When a surface Co atom (bonded to 9 Co, and to 2 F of the adsorbate; 0.1 Å above the adsorbate-free surface's top heavy atom) beside reacted ClF3 (split into Cl (on Co) and 3 × F (on Co)) on pristine cobalt (0001) substrate (coverage 1.19 per nm²) is calculated with RPBE ΔSCF on r²SCAN+rVV10 geometries (remark: its lab check passed, but had no case like this; other products may be lower; about the mean of a spin-split line), the binding energy offset of the cobalt 2p3/2 photoemission peak from the substrate's own peak is -0.14 eV.

When an In atom (bonded to 4 O and 1 H; to 5 O without the defect; 1.89 Å from the defect) at an O vacancy holding two H (charge +2; as one H on metal and a hydroxyl; the missing O was bonded to 2 In, 1 Ga and 1 Zn; nearest metals In at 2.0 Å, Zn at 2.1 Å, Ga at 2.3 Å, In at 2.8 Å and Zn at 3.2 Å) in InGaZnO₄ (amorphous) is calculated with r2SCAN meta-GGA (remark: such values missed their lab check, which had only other elements; a learned potential made the glass), the ¹¹⁵In nuclear quadrupole coupling constant (C_Q) is -120 MHz and the electric field gradient asymmetry parameter is 0.32.

We ran r²SCAN with HSE06 band edges on gold in an interstitial position in rutile TiO₂ (P4₂/mnm, No. 136) (remark: a further charge may be stable; a lower state may be missing) and found that its highest stable charge state is 5 e and its q_min (lowest stable charge state) is 1 e.

When W-substitutional S in freestanding ML 2H-WS₂ is calculated with r²SCAN+rVV10 (remark: not checked against measurements), the formation energy when neutral (from α-S and bcc W) is 6.32 eV, the ΔEf, neutral charge state, W-rich conditions is 7.59 eV and the ΔEf, neutral charge state, S-rich conditions is 3.77 eV.

When the elementary step CH₃C(O)CHC(CH₂)O* + * → CH₂C(O)CHC(CH₂)O* + H* on Rh(211) is calculated with optB88-vdW//rev-vdW-DF2 (remark: the same calculation in rev-vdW-DF2 missed its lab check), the barrier height from the adsorbed reactant to the transition state is 0.59 eV.

We ran r²SCAN+rVV10 on a surface O atom (bonded to Ru, and to Si of the adsorbate; 0.9 Å above the adsorbate-free surface's top heavy atom) beside reacted SiBr4 (split into Br2Si (on O and Ru) and 2 × Br (on Ru)) on Ru(0001) with one hcp-bound O atom per four top-layer Ru atoms (2×2 periodicity) (coverage 0.99 per nm²) (remark: other products may be lower) and found that its length of the O–Ru bond is 2.05 angstrom and its length of the O-Si bond to the adsorbed species is 1.62 angstrom.

We ran scalar-relativistic r²SCAN on an isolated pair of neutral Sb and Au atoms (lowest electronic state found, positive if the Au end is positive) and found that its dipole moment at a separation of 0.9 Å is -2.36 D, its dipole moment at a separation of 1 Å is -1.22 D, its dipole moment at a separation of 1.1 Å is -0.05 D, its dipole moment at a separation of 1.2 Å is -1.03 D, its dipole moment at a separation of 1.3 Å is -0.87 D and its dipole moment at a separation of 1.4 Å is -0.27 D.

We ran a collision-limit estimate on ωB97M-V//PBE0-D3(BJ) on the gas-phase reaction BMe2(dmp) → BMe2 + dmp (dmp: 3-dimethylaminopropyl) (remark: not checked against measurements) and found that its log10 of the upper limit to the high-pressure-limit rate constant (s⁻¹) at 200 °C is -31.4, its log10 of the upper limit to the high-pressure-limit rate constant (s⁻¹) at 300 °C is -21.9 and its log10 of the upper limit to the high-pressure-limit rate constant (s⁻¹) at 400 °C is -15.3.

When a Ga atom (bonded to 5 O at 1.83 to 2.07 Å) in amorphous gallium zinc oxide with an atomic Ga:Zn ratio of 2:1 (defect-free, quenched sample 2) is calculated with r²SCAN with semicore states (remark: such values missed their lab check; a learned potential made the glass), the ⁷¹Ga quadrupole coupling C_Q (eQV_zz/h) is 10.2 MHz.

We ran r²SCAN ΔSCF on r²SCAN+rVV10 geometries on a surface Si atom (bonded to 4 O, and to Cl of the adsorbate; 1.5 Å below the adsorbate-free surface's top heavy atom) beside intact adsorbed MoOCl4 on surface of dried amorphous SiO₂, with exposed Si atoms under strain and 1.4 free OH per square nanometre (coverage 0.69 per nm²) (remark: its lab check passed, but had no case like this; one small patch, and a learned potential made the glass; the surface is metastable, as it has a lower form; at best metastable, as a reacted form is lower) and found that its Si 2p3/2 XPS binding energy referred to the vacuum level of the surface before adsorption and calibrated to a single measured peak is 109.71 eV, its binding energy offset of the silicon 2p3/2 photoemission peak from the substrate's own peak is 0.90 eV, its Si 2p3/2 initial-state shift vs. the substrate line is 1.36 eV and its final-state term of ΔEB(Si 2p3/2) relative to the substrate peak is -0.46 eV.

We ran non-spin-polarized r²SCAN+rVV10//rev-vdW-DF2 in VASP on C₂H₅* → C₂H₄* + H* on the (111) surface of NiSi₂ (remark: the same calculation in rev-vdW-DF2 missed its lab check; these minima needn't be the lowest) and found that its intrinsic forward barrier from the minimum immediately before the transition state is 1.898 eV and its reverse Ea from the product-side minimum next to the TS is 0.274 eV.

We ran ωB97M-V//ωB97X-D3(BJ) on the gas-phase dissociative electron attachment e⁻ + MgCl(NHMe) → MgCl⁻ + NHMe (remark: not checked against measurements) and found that its thermochemical threshold Eth(0 K) is 1.55 eV.

We ran r2SCAN meta-GGA on an unsupported 5.07-nm-thick nanosheet with (111) faces, made of cubic Al (Fm3̄m, No. 225) (22 atomic layers, 300 K, current along [10-1], by projection on atomic spheres) and found that its fraction of the ballistic conductance carried by layer 7 from the top is 4.3 %, its fraction of the ballistic conductance carried by layer 8 from the top is 4.4 %, its fraction of the ballistic conductance carried by layer 9 from the top is 4.4 %, its fraction of the ballistic conductance carried by layer 10 from the top is 4.4 % and its fraction of the ballistic conductance carried by layer 11 from the top is 4.5 %.

We ran RPBE + defect scattering theory on Nb on Ta's site in Ta (Im-3m) (remark: spin-orbit coupling would change it) and found that its residual resistivity increase per at.% of defects, dilute limit is 0.175 μΩ cm per at.%.

We ran HSE06 hybrid DFT on hexagonal Laves phase ScOs₂ (remark: not checked against measurements) and found that its product of bulk resistivity and electron mean free path for current along a, with constant mean free path is 19.5 ×10⁻¹⁶ Ω m², its ρλ along the c axis at constant λ is 6.43 ×10⁻¹⁶ Ω m² and its direction-averaged ρ₀λ product (constant mean free path approximation) is 11.6 ×10⁻¹⁶ Ω m².

We ran r2SCAN meta-GGA on an O atom (bonded to 2 In and 1 Ga; 2.82 Å from the defect) at interstitial H (charge +1; as a hydroxyl; nearest metals In at 2.6 Å, In at 2.8 Å, In at 2.9 Å, In at 3.0 Å and Ga at 3.1 Å) in amorphous mixed oxide of indium, gallium and zinc in the atomic proportions 2:2:1 (remark: not checked against measurements; a learned potential made the glass; without the cell's charged background, about 0.2 eV higher per unit of positive charge; with the core hole its sign may differ) and found that its initial-state contribution to the O 1s binding energy shift from the average over O atoms in the defect-free film is 0.35 eV and its initial-state ΔBE(O 1s) vs. the same atom without the defect is 0.11 eV.

We ran optB88-vdW//rev-vdW-DF2 on the reaction CH3NCH2* + O* → CH3NCH* + OH* on Mo(110) (remark: not checked against measurements) and found that its reaction energy relative to isolated adsorbed species, without coadsorbate interactions is 0.50 eV.

We ran LAK + Landauer transport on the asymmetric tilt boundary between (1̄ 7 6̄) and (2̄ 3 1̄) planes of two fcc Ir grains rotated by 33.3° about [111] (remark: the same calculation in r2SCAN missed its lab check; may not be converged) and found that its area-normalized resistance is 0.764 fΩ m², its electron reflection coefficient R (mean), (1̄ 7 6̄) side incidence is 60.0 %, its electron reflection coefficient R (mean), (2̄ 3 1̄) side incidence is 60.3 % and its Landauer conductance per unit area is 0.7873 ×10¹⁵ S/m².

We ran PBE0-D3(BJ)//ωB97X-D3(BJ) on the reaction VOF₃(g) + e⁻ → VOF₂⁻(g) + F(g) (remark: not checked against measurements) and found that its thermochemical threshold Eth(0 K) is 2.60 eV.

We ran r2SCAN meta-GGA on a Ga atom (bonded to 4 O; 3.29 Å from the defect) at an O vacancy holding two H (charge 0; as two H on metals; the missing O was bonded to 3 Ga; nearest metals Ga at 1.6 Å, Ga at 2.0 Å, Ga at 2.1 Å, Ga at 3.5 Å and Ga at 3.5 Å) in amorphous gallium zinc oxide with an atomic Ga:Zn ratio of 5:1 (remark: such values missed their lab check; a learned potential made the glass) and found that its ⁷¹Ga quadrupole coupling C_Q (eQV_zz/h) is 23.2 MHz and its electric field gradient asymmetry parameter is 0.58.

We ran scalar-relativistic r²SCAN on an isolated pair of neutral Al and Cl atoms (lowest electronic state found, head-on collision, by centre-of-mass energy) (remark: not checked against measurements) and found that its apsis of the collision at 1 eV is 1.547 angstrom, its apsis of the collision at 3 eV is 1.494 angstrom, its apsis of the collision at 10 eV is 1.367 angstrom, its apsis of the collision at 30 eV is 1.174 angstrom, its apsis of the collision at 100 eV is 0.876 angstrom and its apsis of the collision at 300 eV is 0.623 angstrom.

When a Sb atom (bonded to 3 O) of gaseous triethoxoantimony (Sb(OEt)3) (isolated molecule) is calculated with RPBE ΔSCF on r²SCAN+rVV10 geometries (remark: its lab check passed, but lacked some of these elements), the Sb 3d5/2 CLS relative to Sb coordinated to 3 H in an isolated SbH₃ molecule is 0.22 eV.

When N_O in the W(110)/m-HfO₂(010)/W(110) stack (1.5 Å from the electrode's outer plane at interface 1, at a site bonded to 1 Hf + 2 W, 9.4×10¹³ per cm²) is calculated with DFT (PBEsol) (remark: one site in one model; the defect moves or rebonds away from this site), the defect-to-electrode electron transfer (Bader charge analysis) is -0.34 and the Q_Bader(N) is -1.61 e.

We ran r²SCAN+rVV10 on a free-standing (001) film of 6 cation layers cut from polar orthorhombic (Pca21) ZrO2 (polar axis c, with 1 × (O replaced by NH) on each face per 27 Å² cell, faces named by its polarization as cut) (remark: not checked against measurements; the film left that phase as it relaxed, and what it became depends on the search) and found that its interlayer spacing between cation layers 1 and 2 (numbered from the positively polarized surface) is 2.643 angstrom, its interlayer spacing between cation layers 2 and 3 (numbered from the positively polarized surface) is 2.651 angstrom, its interlayer spacing between cation layers 3 and 4 (numbered from the positively polarized surface) is 2.645 angstrom, its interlayer spacing between cation layers 4 and 5 (numbered from the positively polarized surface) is 2.651 angstrom and its interlayer spacing between cation layers 5 and 6 (numbered from the positively polarized surface) is 2.643 angstrom.